With RPA@PBEsol//r2SCAN+rVV10, we obtain for RuO4 adsorbed on dried amorphous SiO2, with strained, exposed Si and 1.4 free OH per nm² (coverage 0.69 per nm², intact) (remark: not checked against measurements; one small patch, and a learned potential made the glass; the surface is metastable, as it has a lower form) an adsorption energy (negative if bound) of -0.61 eV.

With ωB97M-V//r2SCAN+rVV10, we obtain for TiCl4 adsorbed on chlorinated α-Al2O3(0001), with 5.1 terminal Cl and 5.1 bridging OH per nm² (coverage 0.73 × 10¹⁴ cm⁻², molecular state) (remark: not checked against measurements) an adsorption energy (negative if bound) of -0.28 eV.